DFT results

crystal & symmetry & system & functional & remark & result \\
\hline
ZnCdMg₆Te₈ & P4/mmm, No. 123 & - & PBEsol & - & mean atomic volume 26 Å^3/atom \\
Al₂InNP₂ & P3m1, No. 156 & - & PBEsol & without LO-TO splitting & maximum zone-center phonon frequency (no LO-TO splitting) 679 1/cm \\
VW₂Se₄Te₂ & P3m1, No. 156 & - & r²SCAN & - & computed band-gap energy 0.0 eV \\
PbSnNi₆ & Cmmm, No. 65 & - & PET-OMat-S (machine-learned potential) & - & formation energy from the elements 0.0 eV per atom \\
LuRu2B2 & I4/mmm & - & OFR2 & - & formation energy from the elements -0.5 eV per atom \\
Na2HgSiS4 & I-42m & on the lattice of Na2HgSiSe4 & PBEsol & - & lowest Γ-point phonon frequency excluding acoustic modes (imaginary reported as negative) 48.60 1/cm \\
TlY₂CsS₄ & P6̄m2, No. 187 & - & r²SCAN & - & lowest Γ-point phonon frequency excluding acoustic modes (imaginary reported as negative) 37.68 1/cm \\
AuGePSe & R3m & - & r²SCAN & - & mean atomic volume 23 Å^3/atom \\
Ga4Al3N5As2 & Cm & - & HSE06 & - & computed band-gap energy 0.0 eV \\
GaAg₂LaS₄ & I4̄, No. 82 & - & MACE-MPA-0 (machine-learned potential) & - & Hill shear modulus 6.46 GPa; E_VRH 18.52 GPa; single-crystal elastic constant C11 50.50 GPa; single-crystal elastic constant C12 41.21 GPa; single-crystal elastic constant C13 43.59 GPa; single-crystal elastic constant C33 56.92 GPa \\
CrTiSi2C4 & P3m1 & - & PBEsol+DMFT & - & computed band-gap energy 0.0 eV \\
GaAl2N3 & I-4m2 & +2.4% uniaxial strain along [100] & r²SCAN & - & lowest Γ-point phonon frequency excluding acoustic modes (imaginary reported as negative) 223.0 1/cm; isotropic average of the lattice thermal conductivity tensor at room temperature 118.8 W/m·K; lattice contribution to the thermal conductivity normal to the c axis at room temperature 138.8 W/m·K; average κL at room temperature (isotopically pure) 124.1 W/m·K \\
Ba2Y2LiAg3 & I4mm & -0.5% uniaxial strain along [001] & r²SCAN & - & average DOS within approximately ±0.2 eV of the Fermi level 0.878 states/eV per atom; E_strained − E_unstrained 0.083 meV/atom; stress along the uniaxial loading direction (positive for tension) -0.204 GPa \\
Zn₄Hg₃Se₇ & R3, No. 146 & - & PET-OMat-S (machine-learned potential) & - & formation energy from the elements -0.5 eV per atom \\
Au2BrI & P-421m & - & LDA & - & direction-averaged hole mass mh (harmonic mean) 0.544 m₀ \\
In₇P₂As₃Sb₂ & R3m, No. 160 & -2.25% uniaxial strain along [1-100], other dimensions held & r²SCAN & - & E_strained − E_unstrained 4.322 meV/atom; stress along the uniaxial loading direction (positive for tension) -2.178 GPa \\
AlZn₄ & C2/m, No. 12 & - & r²SCAN & - & lowest Γ-point phonon frequency excluding acoustic modes (imaginary reported as negative) 96.13 1/cm \\
In3Al2PSb4 & R3m & +3% biaxial strain in the (0001) plane & optB88-vdW & - & mean atomic volume 34 Å^3/atom \\
InAlNb₄Hf₄ & Cmmm, No. 65 & - & mBEEF & - & computed band-gap energy 0.0 eV \\
MgLiSc₄ & P1̄, No. 2 & - & mBEEF & doubtful: it includes the strain energy of another functional's geometry & energy relative to the composition-weighted average of Sc₂Mg and Sc₂Li in their Cmcm forms -3.618 meV/atom \\
Ba4SrTe5 & R-3m & +2.4% uniaxial strain along [0001] & r²SCAN & - & E_strained − E_unstrained 2.658 meV/atom; stress along the uniaxial loading direction (positive for tension) 0.851 GPa \\
NiAl₅ & P4/mmm, No. 123 & - & PBEsol & - & bulk elastic modulus 100 GPa \\
Y₂Cs₂S₃Te & P3m1, No. 156 & -1.5% biaxial strain in the (0001) plane & MACE-MPA-0 (machine-learned potential) & - & E_strained − E_unstrained 3.403 meV/atom; average in-plane stress (tensile positive) -1.165 GPa \\
PtMo₃Nb₄ & Pmmm, No. 47 & +3% biaxial strain in the (001) plane & r²SCAN & - & average DOS within approximately ±0.2 eV of the Fermi level 0.658 states/eV per atom; E_strained − E_unstrained 27.70 meV/atom; average in-plane stress (tensile positive) 8.487 GPa \\